Calculated properties

| Formula | Symmetry | Theory | Result |
|---|---|---|---|
| trigonal NbZrInC | P3̄m1 | r2SCAN meta-GGA | DOS near EF (about ±0.2 eV) 0.312 states/eV per atom; GH 97.83 GPa; E_VRH 239.8 GPa; C11 283.8 GPa; C12 75.56 GPa; C13 83.65 GPa |
| orthorhombic K₂HgSnS₂Te₂ | Fmm2 | DFT (PBEsol) | DOS near EF (about ±0.2 eV) 0.118 states/eV per atom |